First-principles data

## CH5Br3SZn in P1
r2SCAN+rVV10 results
electron occupation of the 4p subshell per bromine atom: 5.6
normalized first moment of the occupied Br 4p projected density of states about the VBM: -1.41 eV

## CeAgAl3 intermetallic in I4mm, No. 107
r2SCAN meta-GGA results
electron occupation of the 3p subshell per aluminum atom: 2.2
occupied Al 3p band center relative to the Fermi level: -2.97 eV

## Tb3Ru2Ge3 (terbium ruthenium germanide) in Cmcm, No. 63
r2SCAN meta-GGA results
electron occupation of the 4p subshell per germanium atom: 2.9
occupied Ge 4p band center relative to the Fermi level: -2.88 eV

## La2RhPt7Ge (lanthanum rhodium platinum germanide) in Amm2, No. 38
r2SCAN meta-GGA results
electron occupation of the 5d subshell per platinum atom: 8.9
occupied Pt 5d band center relative to the Fermi level: -3.34 eV
electron occupation of the 4s subshell per germanium atom: 1.3
occupied Ge 4s band center relative to the Fermi level: -9.61 eV
electron occupation of the 4p subshell per germanium atom: 2.8
occupied Ge 4p band center relative to the Fermi level: -3.97 eV

## Sc5Ir6Ga intermetallic in Immm, No. 71
r2SCAN meta-GGA results
electron occupation of the 4p subshell per gallium atom: 2.4
occupied Ga 4p band center relative to the Fermi level: -4.28 eV

## Mo2Si4O7(PO4)4 in P-1, No. 2
r2SCAN+U results
electron occupation of the 2p subshell per oxygen atom: 5.0
normalized first moment of the occupied O 2p projected density of states about the VBM: -4.21 eV

## CaY2HfO6 (calcium yttrium hafnium oxide) in R3, No. 146
r2SCAN meta-GGA results
electron occupation of the 4d subshell per yttrium atom: 1.2
normalized first moment of the occupied Y 4d projected density of states about the VBM: -2.01 eV
electron occupation of the 5d subshell per hafnium atom: 1.7
normalized first moment of the occupied Hf 5d projected density of states about the VBM: -2.41 eV
electron occupation of the 2p subshell per oxygen atom: 5.0
normalized first moment of the occupied O 2p projected density of states about the VBM: -1.39 eV

## Pd5Si in Cmcm
r2SCAN meta-GGA results
electron occupation of the 4d subshell per palladium atom: 9.3
occupied Pd 4d band center relative to the Fermi level: -2.87 eV
electron occupation of the 3p subshell per silicon atom: 2.6
occupied Si 3p band center relative to the Fermi level: -4.91 eV